Simulation summary

compound  space group  theory  result  measured
ZnC2O4N4H6  Pc  r2SCAN+rVV10  energy above the convex hull 122 meV/atom; energy of cohesion 4.32 eV atom⁻¹; mass density 2.58 g/cm3  -
Ca2Fe(PO4)2·2H2O  P-1  r2SCAN+U  energy above the convex hull 0.0 meV/atom; mass density 3.17 g/cm3  density = 3.16 g/cm³ (messelite, measured specific gravity)